Simulation summary

| crystal | symmetry | theory | result |
|---|---|---|---|
| Al5IrNiSr | Imm2 | r2SCAN meta-GGA | ρ × λ (worst axis) 22.1 ×10⁻¹⁶ Ω m² |
| Cl2I4Rb2Th | C2/m | r2SCAN+rVV10 | magnitude of e²qQ/h at the Th site 2266 MHz; highest pure quadrupole resonance frequency of thorium 679 MHz; I-site V_zz 10.8 ×10²¹ V/m²; (V_xx − V_yy)/V_zz at the I site 0.77; magnitude of e²qQ/h at the I site 180 MHz; highest pure quadrupole resonance frequency of iodine 49.4 MHz |
| AgAuIrLa2 | P4/nmm | r2SCAN meta-GGA | small-sphere absorption in water over the 400–700 nm range 17 μm²/μm³; small-sphere absorption in water over the 700–1350 nm range 5.7 μm²/μm³ |
| C14H10N2O | P-1 | r2SCAN+rVV10 | C 2p orbital occupancy per atom 2.8; occupied C 2p band centre relative to the VBM -4.90 eV; H 1s orbital occupancy per atom 0.7; occupied H 1s band centre relative to the VBM -5.95 eV; O 2p orbital occupancy per atom 4.7; occupied O 2p band centre relative to the VBM -3.02 eV |
| C8H12CuN18O6 | P-1 | r2SCAN+rVV10 | net magnetic moment μ 0.0 Bohr magnetons per atom |
| Co2PdRb2S4 | C2/m | r2SCAN shifted to the HSE06 gap | index of refraction along b at a wavelength of 589 nm 2.51; refractive index at 589 nm approximately along c* 2.96; principal refractive index at 589 nm (5° from a) 3.17 |
| IrPd3Sc2Sn4 | P-4m2 | r2SCAN meta-GGA | color coordinate L* 79; CIELAB red-green coordinate a* 1; CIELAB b* 2; chroma C* 2 |
| AsCl6CoNa | P312 | r2SCAN+U | formation energy -1.1 eV atom⁻¹ |
| Li5YS4 | Immm | r2SCAN meta-GGA | VB1–VB2 splitting 0.30 eV |
| Au5Zn4 | Immm | r2SCAN meta-GGA | average Bader volume of Au 19.4 Å^3; average Bader volume of Zn 11.7 Å^3 |
| As2EuO8Sn | C2/m | r2SCAN meta-GGA | volume per atom 14 Å^3/atom |
| Ni9O10Zn | P-1 | r2SCAN+U | fully spin-polarised energy range at the top of the valence band 0.27 eV; E_CBM(opposite spin) − E_CBM 0.05 eV |
| Ce2GeLa | P2_1/m | r2SCAN meta-GGA | average Bader volume of La 26.4 Å^3; average Bader volume of Ce 25.5 Å^3; average Bader volume of Ge 32.2 Å^3 |
| BaOs2P2 | I4/mmm | r2SCAN meta-GGA | imaginary part of the interband dielectric function at 3 eV 9.0; imaginary part of the interband dielectric function at 5 eV 6.3 |
| Na2NbSe3 | P-1 | r2SCAN shifted to the HSE06 gap | n(0) 2.92; electronic contribution to the dielectric constant 8.51; 589 nm refractive index 3.39; static electronic birefringence 0.426; 589 nm birefringence 0.908; direct optical absorption onset E_onset at 1 μm⁻¹ 1.27 eV |
| ClGaHg2 | P2_1/m | r2SCAN+rVV10 | average QTAIM charge of Hg -0.01 e; average QTAIM charge of Ga 0.71 e; average QTAIM charge of Cl -0.70 e |